r2SCAN gives 4H-CdTe a ρ of 5.66 g/cm3, a formation energy with respect to competing phases of -335 meV atom⁻¹ and a cohesive energy per atom of 2.24 eV per atom. As measured, CdTe (F-43m) has a cohesive energy of 96 kcal/mol (four-coordinate structure). As measured, CdTe (sphalerite, F-43m) has a density of 5.8569 g/cm³ (298 K, X-ray density).

r2SCAN predicts that BiTa2O6F in Imma has a net spin moment of 0.00 μB per atom.

r²SCAN+U, with HSE06's ε∞ gives ilmenite-type MnGeO<sub>3</sub> a static k value of 12.8.

G0W0@r²SCAN predicts that cubic VN has a G0W0 electron lifetime at 2 eV of 2.31 fs, an inelastic mean free path of electrons at 2 eV from one-shot GW of 0.5 nm, an inelastic mean free path of electrons at 5 eV from one-shot GW of 0.3 nm, a G0W0 quasiparticle lifetime of holes 2 eV below the Fermi level of 1.3 fs and a hole IMFP at 2 eV (G0W0) of 0.8 nm.